HfLi₂Cs₂Se₄ [C222] was studied in r²SCAN+rVV10, where its quadrupole coupling size (Hf) equals 306 MHz, its highest NQR line (Hf) equals 65.5 MHz, its field gradient Vzz (Se) equals 3.80 ×10²¹ V/m² and its field gradient's asymmetry (Se) equals 0.80.

Within r²SCAN+rVV10, AlAgLa₂Te₅ [Cmc2₁] is found to have an electrons per atom (filled shells, Te 5s) of 1.7, a band centre from the valence band top (filled shells, Te 5s) of -10.82 eV, an electrons per atom (filled shells, Te 5p) of 4.5 and a band centre from the valence band top (filled shells, Te 5p) of -2.36 eV.

CdSnSbAs [Cc] was studied in r²SCAN+rVV10, where its bulk over shear modulus equals 2.26, its longitudinal sound speed equals 3.75 km/s, its transverse sound speed equals 1.98 km/s, its mean sound speed equals 2.21 km/s, its Debye temperature equals 210 K and its minimum lattice thermal conductivity equals 0.43 W/(m K).

Sr2IrCu [R3m] was studied in r²SCAN+rVV10, where its states at the Fermi level per eV per atom of its element (Sr 4d) equals 0.30, its states at the Fermi level per eV per atom of its element (Ir 5d) equals 0.71 and its states at the Fermi level per eV per atom of its element (Cu 3d) equals 0.38.

Al₄Rh₂LaSr [Amm2] was studied in r2SCAN, where its states at the Fermi level per eV per atom of its element (Sr 4d) equals 0.32, its states at the Fermi level per eV per atom of its element (La 5d) equals 0.64, its states at the Fermi level per eV per atom of its element (La 4f) equals 0.075, its states at the Fermi level per eV per atom of its element (Rh 4d) equals 0.34 and its states at the Fermi level per eV per atom of its element (Al 3p) equals 0.38.

B82-Zr2Al [P63/mmc] was studied in r2SCAN (remark: metallic, and in good metals electrons carry most of the heat), where its bulk over shear modulus equals 1.84, its longitudinal sound speed equals 5.74 km/s, its transverse sound speed equals 3.22 km/s, its mean sound speed equals 3.59 km/s, its Debye temperature equals 390 K and its minimum lattice thermal conductivity equals 0.90 W/(m K).

UAgKSe₃ [Cmcm] was studied in r²SCAN+rVV10, where its electron mass (along a) equals 2.1 m_e, its electron mass (along c) equals 9.0 m_e and its electron mass (along b) equals 14 m_e.

HfAsTe [Immm] was studied in r2SCAN, where its mean Bader charge (Hf) equals 1.70 e, its mean Bader charge (As) equals -0.90 e and its mean Bader charge (Te) equals -0.79 e.

Au2NpBr6 [C2/c] was studied in r²SCAN+rVV10, where its sizes of spin moments (with spin-orbit coupling, Np) equals 2.79 μB and its net spin moment (with spin-orbit coupling) equals 2.88 μB per formula unit.

niobium oxide dichloride [C2/m] was studied in r²SCAN+rVV10, where its mean Bader charge (Nb) equals 2.28 e, its mean Bader charge (O) equals -1.13 e and its mean Bader charge (Cl) equals -0.58 e.

C₁₂H₈CdN₂O₃S₂ [P-1] was studied in HSE06, where its computed least direct gap equals 3.50 eV and its computed band gap with spin-orbit coupling equals 3.35 eV.

Within r2SCAN, AgHf [P4/nmm] is found to have a resistivity times mean free path along worst axis of 19.2 ×10⁻¹⁶ Ω m².

Within r2SCAN, YCo(CN)6 [P63/mmc] is found to have an electron effective mass of 1.70 electron masses.

Within r2SCAN, hexagonal Sc3In [P63/mmc] is found to have a nearest neighbours (Sc–Sc) of 3.15 Å and a nearest neighbours (Sc–In) of 3.18 Å.

C₇H₁₀N₆O₈S [P-1] was studied in r²SCAN + SOC, where its valence spin splitting equals 0.00 meV, its valence spin splitting coefficient α equals 0.00 eV Å, its conduction spin splitting equals 0.00 meV and its conduction spin splitting coefficient α equals 0.00 eV Å.

Within r²SCAN+rVV10, cubic rubidium selenide is found to have a gap slope with pressure of 104 meV/GPa, a computed gap slope with log volume of -1.71 eV, a computed least direct gap slope with log volume of -2.94 eV and a hydrostatic bulk modulus of 16.4 GPa.

Within r2SCAN, RhNiW [Imm2] is found to have a mean Bader charge (W) of 0.81 e, a mean Bader charge (Ni) of -0.20 e and a mean Bader charge (Rh) of -0.61 e.

ZrY₄As₅ [I4/m] was studied in r2SCAN, where its shear modulus equals 62.0 GPa, its Young's modulus equals 151 GPa, its Poisson ratio equals 0.22, its density equals 5.78 g/cm³, its hydrostatic bulk modulus equals 90.1 GPa and its universal anisotropy index equals 0.55.

Within r2SCAN, La2Pt4CuZn3 [P-4m2] is found to have a reflectance (450 nm) of 51 %, a reflectance (550 nm) of 49 %, a reflectance (633 nm) of 56 % and a reflectance (650 nm) of 58 %.

AgCuSrGe₂ [I-4m2] was studied in r2SCAN, where its interband ε2 (0.5 eV) equals 22, its interband ε2 (0.75 eV) equals 18, its interband ε2 (1 eV) equals 11, its interband ε2 (1.25 eV) equals 9.0, its interband ε2 (1.5 eV) equals 7.7 and its interband ε2 (2 eV) equals 7.6.

Au₂Mg₃Ca [Pmc2₁] was studied in r2SCAN, where its unscreened plasma energy of free electrons equals 5.18 eV, its least unscreened plasma energy over polarisations equals 4.87 eV, its lowest plasmon equals 9.51 eV, its plasmonic quality −ε1/ε2 at 633 nm equals 0.95, its sunlight absorbed by an opaque piece equals 24 % and its daylight through a 10 nm film equals 29 %.

Within r2SCAN, Al₅TaTi₂ [I4/mmm] is found to have a volume of 16 Å³ per atom.

Within r²SCAN+rVV10, Bi₂Ac₄N₂S [C2/m] is found to have an interband ε2 (0.5 eV) of 2.2, an interband ε2 (0.75 eV) of 2.0, an interband ε2 (1 eV) of 2.2, an interband ε2 (1.25 eV) of 3.2, an interband ε2 (1.5 eV) of 2.9 and an interband ε2 (2 eV) of 4.0.

Within r2SCAN, GdLaO₂Te [I4mm] is found to have a magnetic moment of 0.0 μB per atom.